Simulation summary

When tetragonal Na₂TlTaO₄ (sodium thallium tantalum oxide) (space group I-42m, no. 121) is calculated with r2SCAN, the computed Eg is 3.95 eV.
We ran r2SCAN+rVV10 on monoclinic Tl₃Bi₂CrS₆ (thallium bismuth chromium sulfide) (space group C2/m, no. 12) and found that its computed Eg is 0.98 eV.
We ran r2SCAN+rVV10 on hexagonal Rb₆CaTe₄ (rubidium calcium telluride) (space group P6₃mc, no. 186) and found that its computed Eg is 2.45 eV.
When monoclinic C₁₂H₁₁ClFeO (space group P2₁, no. 4) is calculated with HSE06, the computed Eg is 3.92 eV.
We ran HSE06 on HgBeTe2 (space group Cm) and found that its computed Eg is 1.56 eV.
When Na4CaSi2Se6 (space group C2) is calculated with HSE06, the computed Eg is 3.70 eV.
We ran r2SCAN on orthorhombic Sc-Co-Au compound Sc₅CoAu₂ (space group Pbam, no. 55) and found that its computed Eg is 0.00 eV.
When tetragonal PrBi₂O₄I (space group P4/mmm, no. 123) is calculated with HSE06 (remark: 4f levels left out), the computed Eg is 2.02 eV.
When cubic ZnZrF₆ is calculated with HSE06, the computed Eg is 8.69 eV.
When FeScF6 (space group R-3) is calculated with HSE06, the computed Eg is 5.61 eV.
When monoclinic NiZrSe₂ (nickel zirconium selenide) (space group P2/m, no. 10) is calculated with HSE06, the computed Eg is 0.00 eV.
We ran r2SCAN+U+rVV10 on trigonal CsNpVCl₆ (cesium neptunium vanadium chloride) (space group P312, no. 149) and found that its computed Eg is 1.90 eV.